[r2SCAN on r2SCAN+rVV10 geometries] AlN(0001) with 75% F coverage relative to the top-layer Al sites, surface F atom (bonded to Al; level with the adsorbate-free surface's top heavy atom; F-Al 1.66 Å; one of 2 alike) beside reacted SiMe3Cl (split into C3H9Si (on F) and Cl (on Al)), coverage 1.00 per nm² (remark: the slab has an unscreened polarization field; other products may be lower): Bader charge of F (ground state) = -0.86 e, Bader charge of F (with the core hole, counting its charge) = -0.02 e, range of the initial-state F 1s shifts over the like atoms (highest less lowest) = 0.14 eV